First-principles data

Formula	Symmetry	Theory	Result
LaPd6Bi intermetallic	P4/mmm, no. 123	r2SCAN	N(E_F) including spin-orbit coupling 0.29 per eV per atom
Y2Rh2Ir3B4 (yttrium rhodium iridium boride)	Fmmm, no. 69	r2SCAN	N(E_F) including spin-orbit coupling 0.28 per eV per atom; E_coh (SOC) 6.48 eV per atom
SmPt3B (samarium platinum boride)	P4mm, no. 99	r2SCAN	N(E_F) including spin-orbit coupling 0.14 per eV per atom
La2NiIr3As4 (lanthanum nickel iridium arsenide)	P-4m2, no. 115	r2SCAN	N(E_F) including spin-orbit coupling 0.53 per eV per atom
IrZn4 intermetallic	Im-3m, no. 229	r2SCAN	N(E_F) including spin-orbit coupling 0.49 per eV per atom; E_coh (SOC) 2.60 eV per atom
IrB3 (iridium boride)	P-6m2, no. 187	r2SCAN	N(E_F) including spin-orbit coupling 0.38 per eV per atom; E_coh (SOC) 6.24 eV per atom
Li3Ce2ThSe6 (lithium cerium thorium selenide)	C2/m, no. 12	r2SCAN	N(E_F) including spin-orbit coupling 0.57 per eV per atom
Nb2VTe4 (niobium vanadium telluride)	C2/m, no. 12	r2SCAN	N(E_F) including spin-orbit coupling 0.44 per eV per atom
KU2Se6 (potassium uranium selenide)	Immm, no. 71	r2SCAN+rVV10	N(E_F) including spin-orbit coupling 0.16 per eV per atom
Pd5Pt2Au5 intermetallic	C2/m, no. 12	r2SCAN	N(E_F) including spin-orbit coupling 0.71 per eV per atom
VSbTe4	C2/m, no. 12	r2SCAN+rVV10	N(E_F) including spin-orbit coupling 0.38 per eV per atom
HfTi2Al	P4/mmm	r2SCAN	N(E_F) including spin-orbit coupling 0.86 per eV per atom; E_coh (SOC) 4.98 eV per atom
Tl2Po3	C2/c	r2SCAN+rVV10	N(E_F) including spin-orbit coupling 0.02 per eV per atom
Nb3V8W intermetallic	P3m1, no. 156	r2SCAN	N(E_F) including spin-orbit coupling 0.62 per eV per atom; E_coh (SOC) 5.37 eV per atom
MgAu6Zn6 intermetallic	P6/mmm, no. 191	r2SCAN	N(E_F) including spin-orbit coupling 0.27 per eV per atom
YRh2Sb (yttrium rhodium antimonide)	P2_1/m, no. 11	r2SCAN	N(E_F) including spin-orbit coupling 0.46 per eV per atom